With r2SCAN+U, we obtain for Ba3ZnV4P8O32 [#1] a ΔE_f of -2.68 eV/atom.

Calculations on the cadmium zinc fluoride CdZnF4 [#88] with r2SCAN yield a ΔE_f of -2.52 eV/atom.

Calculations on Ni5MnO6 [C2/m] with r2SCAN+U yield a ΔE_f of -1.35 eV/atom.

With r2SCAN, we obtain for the zirconium nickel phosphide ZrNi4P2 [#136] a ΔE_f of -0.85 eV/atom.

With r2SCAN, we obtain for the La-Ag-In compound LaAg2In [#225] a ΔE_f of -0.40 eV/atom.

With r2SCAN, we obtain for Be9C3N2 [Immm] a ΔE_f of -0.56 eV/atom.

With r2SCAN, we obtain for Sn13Ge4 [Fd-3m] a ΔE_f of 0.06 eV/atom.

With r2SCAN+U, we obtain for the potassium nickel oxide KNiO2 [#122] a ΔE_f of -1.20 eV/atom.